Calculations on Ge2Sc2Se2Te3 in Cm with DFT-PBEsol yield a volume of 25.9 Å³/atom.
Calculations on MgGe₂SnTe₅ in P3m1 (-1% uniaxial strain along [0001]) with DFT (LDA) yield a density of states within about 0.2 eV of the Fermi level of 0.582 states/eV per atom.
With DFT-PBE, we obtain for Sb2AsPO8 in C2 a formation energy of -1.54 eV/atom.
Calculations on the Ni-Cu-Sn compound NiCu₈Sn₃ in I4̄m2 with DFT-r2SCAN (remark: doubtful: it includes the strain energy of another functional's geometry) yield a formation energy of 0.05 eV/atom.
With DFT-PBEsol, we obtain for Al₂SnGeO₆ in R3 (+1.2% biaxial strain in the (0001) plane) a hole mass (harmonic mean over directions) of 1.623 m_e, an energy relative to the unstrained cell of 3.537 meV/atom and a mean in-plane stress, positive in tension of 4.895 GPa.
Calculations on Sr2Fe2OS2F2 in I4/mmm (+1% uniaxial strain along [100]) with PET-OMat-S (machine-learned potential) yield an energy relative to the unstrained cell of 0.587 meV/atom and a uniaxial stress, positive in tension of 1.093 GPa.
With DFT-PBE, we obtain for vanadium molybdenum cobalt silicide (VMoCo₂Si₂) in P4̄m2 (at 3 GPa) a volume of 13.5 Å³/atom.
Calculations on Ba2NiTeO6 in R-3m with PBE+U yield a formation energy of -2.31 eV/atom.
Calculations on the La-Rh compound La₄Rh₃ in I4̄3d (+0.5% biaxial strain in the (110) plane) with DFT-r2SCAN yield a density of 7.879 g/cm³, a mean distance to the nearest neighbour of 2.840 Å, a shortest distance from La to its first shell of neighbours of 2.837 Å, a longest distance from La to its first shell of neighbours of 2.855 Å and a strain normal to the (110) plane of -0.578 %.
Calculations on Mo3ReS8 in Pmm2 (-3% biaxial strain in the (010) plane, other dimensions held) with GFN1-xTB (tight binding) (remark: doubtful: it relaxed to a cell whose proportions differ from the given one's by over 8%) yield a density of states within about 0.4 eV of the Fermi level of 0.234 states/eV per atom, an energy relative to the unstrained cell of 19.08 meV/atom and a mean in-plane stress, positive in tension of -5.894 GPa.
With RPBE, we obtain for β-tridymite SiO₂ (+1.6% uniaxial strain along [0001]) a lowest optical phonon at the zone centre (negative if imaginary) of -114.2 cm⁻¹.
With rev-vdW-DF2, we obtain for tungsten selenide (WSe₂) in R3m (on the lattice of WS2) a calculated smallest direct gap of 1.542 eV. Measurements on unstrained WSe2 (2H, P63/mmc) find a smallest direct gap of 1.73 eV.
With DFT-PBE, we obtain for an isolated sheet of tungsten molybdenum selenide (WMoSe₄) (+0.75% uniaxial strain along a shortest lattice vector) a mean electron effective mass of 0.44 m_e.
Calculations on Al₂NP in R3m with LAK (remark: doubtful: it includes the strain energy of another functional's geometry) yield a formation energy of -0.78 eV/atom.
Calculations on the Pt-Cu-Sn compound PtCuSn₂ in P3̄m1 with DFT-PBE (remark: without LO-TO splitting) yield a highest zone-center phonon frequency of 207 cm-1.
Calculations on galena (PbS) in Fm-3m (-0.75% uniaxial strain along [001]) with DFT (LDA) yield an energy relative to the unstrained cell of 0.778 meV/atom and a uniaxial stress, positive in tension of -1.235 GPa.
With DFT-r2SCAN, we obtain for Zn₂Mg₂SeTe₃ in Fmm2 a volume of 29.3 Å³/atom.
With DFT-PBEsol, we obtain for gold tin antimonide (AuSn₈Sb) in C222 (+1.5% biaxial strain in the (010) plane, other dimensions held) (remark: doubtful: the k-mesh, or the interpolation on it, may be too coarse) a shortest distance from Sb to its first shell of neighbours of 3.118 Å and a longest distance from Sb to its first shell of neighbours of 3.210 Å.
Calculations on the Co-Pd-In-Bi compound Co₃Pd₃In₂Bi₂ in Pmm2 with DFT-PBEsol yield a volume of 17.7 Å³/atom.
With PET-OMAD-S (machine-learned potential), we obtain for tungsten molybdenum oxide (WMoO₆) in P6/mmm (remark: without LO-TO splitting) a highest zone-center phonon frequency of 986 cm-1.
With PBE+U, we obtain for tantalum niobium vanadium oxide (TaNb₂VO₁₀) in Pm (at 1.5 GPa) a mean electron effective mass of 1.07 m_e.
Calculations on LaAlP2 in P3m1 with DFT-PBEsol yield a lowest optical phonon at the zone centre (negative if imaginary) of 41.11 cm⁻¹.
With DFT-r2SCAN, we obtain for B2 AlCo a density of states within about 0.2 eV of the Fermi level of 0.362 states/eV per atom and a mean Fermi velocity of 3.232 10⁵ m/s.
With DFT-r2SCAN, we obtain for an isolated sheet of tantalum sulfide (TaS₂) a work function of 6.06 eV.
With WC, we obtain for magnesium cadmium zinc oxide (Mg₂CdZnO₄) in P3m1 (+2% biaxial strain in the (11-20) plane) an energy relative to the unstrained cell of 4.952 meV/atom and a mean in-plane stress, positive in tension of 3.259 GPa.
Calculations on a sheet of ZrSn3S8 (-1.5% uniaxial strain in its plane, at right angles to a shortest lattice vector) with PBE0@PBE yield an ionization energy of 7.64 eV.
Calculations on rock-salt InSb in Fm-3m with DFT-PBE yield a bulk modulus of 47 GPa. In experiments on InSb (zincblende, F-43m), the bulk modulus is 47 GPa.
Calculations on tungsten chromium osmium oxide (W₂CrOsO₁₂) in Imm2 with BLYP yield a density of states within about 0.4 eV of the Fermi level of 0.316 states/eV per atom.
Calculations on zinc tin fluoride (ZnSnF₆) in Pm (+2% biaxial strain in the (100) plane, other dimensions held) with r2SCAN+D3(BJ)-ATM yield a mean electron effective mass of 0.50 m_e.
With DFT (LDA), we obtain for cobalt niobium selenide (CoNbSe₄) in P6̄m2 (remark: doubtful: it includes the strain energy of another functional's geometry) a formation energy of -0.53 eV/atom.
Calculations on CuBr-IV with PBE+D3(BJ) (remark: doubtful) yield a lattice constant c of 5.811 Å.
With DFT-r2SCAN, we obtain for tungsten molybdenum vanadium sulfide (W₂MoVS₈) in Pmm2 (remark: doubtful: it includes the strain energy of another functional's geometry) a formation energy of -0.93 eV/atom.